Calculated properties

interstitial O near the a-ZrO2/a-SiO2 interface, 0.8 Å into the amorphous ZrO2 from interface 1, bonded to 2 O at charge +2, bonded to 3 Zr at charge -2 by r²SCAN (remark: one site in one model; shallow levels aren't counted; the defect moves or rebonds away from this site; its depth differs with its charge) -> stable charge state at the a-ZrO2 VBM 2 e, charge state of lowest formation energy at the conduction band minimum of amorphous ZrO2 -2 e
interstitial O near the interface of amorphous ZrO2 on amorphous Al2O3, 5.3 Å into the amorphous ZrO2 from interface 1, bonded to 1 O + 2 Zr at charge +2, bonded to 3 Zr at charge -2 by HISS (remark: one site in one model; shallow levels aren't counted; the defect moves or rebonds away from this site; its depth differs with its charge) -> stable charge state at the a-ZrO2 VBM 2 e, charge state of lowest formation energy at the conduction band minimum of amorphous ZrO2 -2 e